Calculations on the point defect Pt_Sc in cubic Sc2O3 (Wyckoff position 24d, coordinated by 6 O at an average distance of 2.12 Å) with r²SCAN yield a QTAIM charge of the Pt atom with the defect in the +2 charge state of 1.77 e, a QTAIM charge of the Pt atom with the defect in the +1 charge state of 1.56 e, a QTAIM charge of the Pt atom with the defect in the 0 charge state of 1.24 e, a QTAIM charge of the Pt atom with the defect in the -1 charge state of 0.84 e and a QTAIM charge of the Pt atom with the defect in the -3 charge state of -0.08 e.
With r²SCAN, we obtain for the point defect Pt_Hf in HfSiO4 in I41/amd, tetragonal a QTAIM charge of the Pt atom with the defect in the 0 charge state of 1.74 e, a QTAIM charge of the Pt atom with the defect in the -1 charge state of 1.47 e, a QTAIM charge of the Pt atom with the defect in the -2 charge state of 1.07 e and a QTAIM charge of the Pt atom with the defect in the -4 charge state of -0.21 e.
Calculations on Pt on As's site in monoclinic As2Se3 in P21/c (on the 4e site with 3 Se neighbours at a mean 2.42 Å) with r2SCAN+rVV10 yield a QTAIM charge of the Pt atom with the defect in the +1 charge state of 0.13 e, a QTAIM charge of the Pt atom with the defect in the 0 charge state of 0.13 e, a QTAIM charge of the Pt atom with the defect in the -1 charge state of -0.01 e and a QTAIM charge of the Pt atom with the defect in the -3 charge state of -0.14 e.